- BaPd2Ag4 (I4/mmm): DFT-PBEsol density of electronic states g(E) within roughly 0.2 eV on either side of the Fermi level 0.339 states/eV per atom, Hill-averaged shear modulus G_H 29.41 GPa, modulus of elasticity (Hill average) 79.99 GPa, elastic modulus C11 123.0 GPa, elastic modulus C12 101.6 GPa, elastic modulus C13 59.78 GPa
- EuGe2-type barium disilicide, +2.4% uniaxial strain along [0001], other dimensions held: OFR2 density of electronic states g(E) within roughly 0.2 eV on either side of the Fermi level 0.270 states/eV per atom, Fermi-surface average of v_F 5.333 10⁵ m/s, uniaxial tensile stress (negative in compression) 1.849 GPa
- ScSnTe (P4/nmm), +1% biaxial strain in the (001) plane: DFT-HSE06 density of electronic states g(E) within roughly 0.2 eV on either side of the Fermi level 0.353 states/eV per atom, E_strain 2.505 meV atom⁻¹, avg. in-plane stress (+ = tension) 1.621 GPa
- Sc2O (P63mc): DFT-PBEsol density of electronic states g(E) within roughly 0.2 eV on either side of the Fermi level 0.861 states/eV per atom
- Pt2CuSi (P4/mmm): DFT-HSE06 density of electronic states g(E) within roughly 0.2 eV on either side of the Fermi level 0.269 states/eV per atom, Fermi-surface average of v_F 7.443 10⁵ m/s
- RuRh2Ag (P3m1): DFT-r2SCAN density of electronic states g(E) within roughly 0.2 eV on either side of the Fermi level 1.318 states/eV per atom, Fermi-surface average of v_F 3.062 10⁵ m/s
- tetragonal GaRu2Ti3 (P4/mmm, tetragonal), on the lattice of Ti3Fe2Ga: DFT-HSE06 density of electronic states g(E) within roughly 0.2 eV on either side of the Fermi level 0.256 states/eV per atom
- tetragonal CuRu (P4/mmm, tetragonal): DFT-PBEsol density of electronic states g(E) within roughly 0.2 eV on either side of the Fermi level 1.336 states/eV per atom, Fermi-surface average of v_F 3.852 10⁵ m/s
- cubic CaMg3 (Fm-3m, cubic): vdW-DF density of electronic states g(E) within roughly 0.2 eV on either side of the Fermi level 0.592 states/eV per atom, Fermi-surface average of v_F 6.503 10⁵ m/s
- YNiSi (P-6m2): DFT-r2SCAN (remark: doubtful: it relaxed to a cell whose proportions differ from the given one's by over 8%) density of electronic states g(E) within roughly 0.2 eV on either side of the Fermi level 0.806 states/eV per atom, Fermi-surface average of v_F 4.278 10⁵ m/s, Hill-averaged shear modulus G_H 45.10 GPa, modulus of elasticity (Hill average) 119.3 GPa, elastic modulus C11 192.2 GPa, elastic modulus C12 104.9 GPa
- Rh4AgLi (Pmmm), +1.2% shear strain between [010] and [001]: DFT-HSE06 density of electronic states g(E) within roughly 0.2 eV on either side of the Fermi level 0.653 states/eV per atom, E_strain 0.593 meV atom⁻¹, stress in shear 1.127 GPa
- trigonal Al2BCHf4 (P-3m1, trigonal): WC density of electronic states g(E) within roughly 0.2 eV on either side of the Fermi level 0.485 states/eV per atom
- tetragonal Al4Co3Cu (P4/mmm, tetragonal): WC density of electronic states g(E) within roughly 0.2 eV on either side of the Fermi level 0.387 states/eV per atom
- TiFe4Au (F-43m): DFT-PBEsol (remark: doubtful) density of electronic states g(E) within roughly 0.2 eV on either side of the Fermi level 1.069 states/eV per atom, spin polarisation near the Fermi level -35.34 %, Hill-averaged shear modulus G_H 102.5 GPa, modulus of elasticity (Hill average) 262.0 GPa, elastic modulus C11 298.5 GPa, elastic modulus C12 146.2 GPa
- trigonal C5MoSi3Ti (P3m1, trigonal), +2% biaxial strain in the (0001) plane: LDA+SOC density of electronic states g(E) within roughly 0.2 eV on either side of the Fermi level 0.337 states/eV per atom
- ε-tantalum nitride (P-62m, hexagonal), +0.8% biaxial strain in the (0001) plane: r2SCAN+D3(BJ)+SOC density of electronic states g(E) within roughly 0.2 eV on either side of the Fermi level 0.088 states/eV per atom, E_strain 3.211 meV atom⁻¹, avg. in-plane stress (+ = tension) 5.686 GPa
- tetragonal Nb2WZr (P4/mmm, tetragonal): DFT-PBEsol density of electronic states g(E) within roughly 0.2 eV on either side of the Fermi level 1.296 states/eV per atom, Fermi-surface average of v_F 4.194 10⁵ m/s, Hill-averaged shear modulus G_H 28.24 GPa, modulus of elasticity (Hill average) 80.17 GPa, elastic modulus C11 251.6 GPa, elastic modulus C12 148.2 GPa
- Sr2HfAlO6 (Fm-3m): DFT (LDA) density of electronic states g(E) within roughly 0.2 eV on either side of the Fermi level 0.462 states/eV per atom
- tetragonal CGe4Sn (I-4m2, tetragonal), at 3 GPa: DFT (LDA) density of electronic states g(E) within roughly 0.2 eV on either side of the Fermi level 0.151 states/eV per atom
- tetragonal PtZn (P4/nmm, tetragonal): DFT-HSE06 density of electronic states g(E) within roughly 0.2 eV on either side of the Fermi level 0.299 states/eV per atom, Fermi-surface average of v_F 7.447 10⁵ m/s
- tetragonal Co2MgMn (P4/mmm, tetragonal), -2.25% biaxial strain in the (001) plane, other dimensions held: DFT-r2SCAN density of electronic states g(E) within roughly 0.2 eV on either side of the Fermi level 0.749 states/eV per atom, Fermi-surface average of v_F 2.602 10⁵ m/s, spin polarisation near the Fermi level 7.24 %, largest on-site spin moment 2.473 Bohr magnetons, E_strain 12.92 meV atom⁻¹, avg. in-plane stress (+ = tension) -7.804 GPa
- tetragonal As3Hf2Si (P-4m2, tetragonal): DFT-PBEsol density of electronic states g(E) within roughly 0.2 eV on either side of the Fermi level 0.293 states/eV per atom, direction-averaged Drude plasma frequency 3.838 eV, ħω_p,ab 4.456 eV, Drude plasma energy ħω_p along the c axis 2.119 eV, direction-averaged resistivity scaling figure of merit (ρ_0λ) 21.22 10⁻¹⁶ Ω m², bulk resistivity × MFP, basal plane 16.41 10⁻¹⁶ Ω m²
- cubic CuPdTiY (F-43m, cubic): DFT-HSE06 density of electronic states g(E) within roughly 0.2 eV on either side of the Fermi level 0.509 states/eV per atom, spin polarisation near the Fermi level -0.21 %, largest on-site spin moment 1.526 Bohr magnetons
- monoclinic Se4WZr (P2/m, monoclinic): vdW-DF3-opt2 density of electronic states g(E) within roughly 0.2 eV on either side of the Fermi level 0.539 states/eV per atom
- MnHgSe2 (R-3m): AM05 density of electronic states g(E) within roughly 0.2 eV on either side of the Fermi level 0.379 states/eV per atom, Fermi-surface average of v_F 3.353 10⁵ m/s, spin polarisation near the Fermi level -36.74 %, largest on-site spin moment 2.674 Bohr magnetons
- cubic Pd7Zn (Fm-3m, cubic): r2SCAN+SOC density of electronic states g(E) within roughly 0.2 eV on either side of the Fermi level 1.330 states/eV per atom
- trigonal In3Ni2 (P-3m1, trigonal), +2% biaxial strain in the (11-20) plane: r2SCAN+rVV10 density of electronic states g(E) within roughly 0.2 eV on either side of the Fermi level 0.310 states/eV per atom, avg. in-plane stress (+ = tension) 3.662 GPa
- D022 vanadium trialuminide, +1% biaxial strain in the (110) plane, other dimensions held: DFT-r2SCAN density of electronic states g(E) within roughly 0.2 eV on either side of the Fermi level 0.218 states/eV per atom, Fermi-surface average of v_F 2.025 10⁵ m/s, E_strain 3.135 meV atom⁻¹, avg. in-plane stress (+ = tension) 3.382 GPa
- tetragonal WGe2 (tungsten digermanide) (I4/mmm, tetragonal), -2% biaxial strain in the (001) plane: DFT (LDA) density of electronic states g(E) within roughly 0.2 eV on either side of the Fermi level 0.304 states/eV per atom, Fermi-surface average of v_F 5.059 10⁵ m/s, E_strain 17.59 meV atom⁻¹, avg. in-plane stress (+ = tension) -9.708 GPa
- tetragonal CuIn3Y (I4mm, tetragonal): r2SCAN+SOC density of electronic states g(E) within roughly 0.2 eV on either side of the Fermi level 0.209 states/eV per atom
- B2 MnRh: DFT-HSE06 density of electronic states g(E) within roughly 0.2 eV on either side of the Fermi level 0.467 states/eV per atom, spin polarisation near the Fermi level 6.65 %, largest on-site spin moment 4.310 Bohr magnetons [observed: MnRh (tetragonal CuAu (L1_0) type, P4/mmm): ordered moment = 2.3 μB (for Mn, 77 K, neutron diffraction)]
- tetragonal BaC2IrRh (I-4m2, tetragonal): LAK density of electronic states g(E) within roughly 0.2 eV on either side of the Fermi level 0.182 states/eV per atom